Simulation summary

formula & space group & functional & result \\
\hline
CuHfInSTe2 & Cmcm, No. 63 & r²SCAN & V/N 25 A^3/atom \\
Ag2AuBr8Pb & P2/m, No. 10 & r2SCAN+rVV10 & orbital-resolved DOS at EF for Ag 4d (eV⁻¹ per Ag atom) 0.42; orbital-resolved DOS at EF for Pb 6s (eV⁻¹ per Pb atom) 0.025; orbital-resolved DOS at EF for Pb 6p (eV⁻¹ per Pb atom) 0.064; orbital-resolved DOS at EF for Au 5d (eV⁻¹ per Au atom) 0.74; orbital-resolved DOS at EF for Br 4p (eV⁻¹ per Br atom) 0.47 \\
Mn6Nb7 & R-3m, No. 166 & r²SCAN & second-order elastic constant C11 248 GPa; second-order elastic constant C12 65.5 GPa; second-order elastic constant C13 89.6 GPa; second-order elastic constant C33 218 GPa; second-order elastic constant C44 61.2 GPa; second-order elastic constant C14 1.6 GPa \\
Ni8W & I4/mmm, No. 139 & r²SCAN & Ni–Ni nearest-neighbor distance 2.48 Å; minimum tungsten–nickel bond distance d_min 2.49 Å \\